First-principles data

| crystal | space group | theory | energy separation between the two highest valence bands [eV] |
|---|---|---|---|
| Fr2NaLuCl6 | Fm-3m | r2SCAN+rVV10 | 0.00 |
| Hf6O13Rb2 | C2/m, no. 12 | DFT-r2SCAN | 0.01 |
| Ag2BaP2Sr | P-3m1, no. 164 | r2SCAN+rVV10 | 0.00 |
| C8H12I2 | C2/c, no. 15 | r2SCAN+rVV10 | 0.00 |
| Ag3(AsF6)F2 | C222 | r2SCAN+rVV10 | 0.22 |
| AcCoN3 | C2/m, no. 12 | DFT-r2SCAN | 0.50 |
| CeCs2I2Se2 | I4/mmm, no. 139 | r2SCAN+rVV10 | 1.05 |
| (N2H5)(N5) | P21/c | r2SCAN+rVV10 | 0.00 |
| NbO6RbW | Imma, no. 74 | DFT-r2SCAN | 0.00 |
| CdLa2O6Pd | P2_1/c, no. 14 | DFT-r2SCAN | 0.00 |
| AuCl5 | Cmcm, no. 63 | r2SCAN+rVV10 | 0.00 |
| Mg2N4TiZr | P2/m, no. 10 | DFT-r2SCAN | 0.00 |
| Cl2HgNa2O | Cmcm, no. 63 | r2SCAN+rVV10 | 0.00 |
| Cs2CdP2O7 | Pnma | DFT-r2SCAN | 0.00 |
| C11H14N2O4 | P-1, no. 2 | r2SCAN+rVV10 | 0.13 |
| AcFTe | P-6m2, no. 187 | r2SCAN+rVV10 | 0.00 |